DFT results

Compound  Space group  Case  Functional  E_form [eV]
tetragonal ordered Mg0.5Hg0.25Zn0.25O  P4/mmm  neutral antisite zinc on the magnesium sublattice, 32-atom cell, chemical potentials of the pure elements  DFT (PBEsol)  2.80